Simulation summary

RPBE//rev-vdW-DF2 predicts that HI adsorbed on Mo(321) (remark: the same calculation in rev-vdW-DF2 missed its lab check on binding energies) has a harmonic free energy of adsorption at 10 Pa and 200 °C of 0.67 eV, a harmonic free energy of adsorption at 10 Pa and 300 °C of 0.89 eV and a harmonic free energy of adsorption at 10 Pa and 400 °C of 1.11 eV.
r2SCAN+rVV10//rev-vdW-DF2 predicts that ZnCl$_2$* on Ru(0001) (remark: the same calculation in rev-vdW-DF2 missed its lab check on binding energies; some starts fell apart, so it may be short-lived) has a harmonic free energy of adsorption at 10 Pa and 200 °C of -1.14 eV, a harmonic free energy of adsorption at 10 Pa and 300 °C of -0.92 eV and a harmonic free energy of adsorption at 10 Pa and 400 °C of -0.70 eV.